Calculated properties

Formula	Case	Functional	Remark	Shortest O-Mo distance [Å]	Bader charge of the O solute [e]	Voronoi volume of the O solute [Å³]
O impurity on an interstitial site at the 35.4° Σ27 (1 -4 1)/(-11 -4 5) asymmetric boundary in bcc Mo	site 1 of 87, sorted from most to least stable with an ML potential, 0.79 solute atoms nm⁻²	r²SCAN	the solute changed the boundary's structure	2.07	-1.25	11.6